Computed values

Compound	Symmetry	Case	Method	Computed band-gap energy [eV]
Fe4Co3PtNi2	P4mm	-	WC	0.0
orthorhombic NbV2C (niobium vanadium carbide)	Cmcm, No. 63	(010)-oriented surface, 8.8 Å thick film	HSE06	0.0
trigonal CsGaBiH (cesium gallium bismuth hydride)	P3m1, No. 156	-	HSE06	0.4
tetragonal intermetallic TiMnAl2	P4/mmm, No. 123	(110)-oriented surface, 5.9 Å thick film	r²SCAN	0.0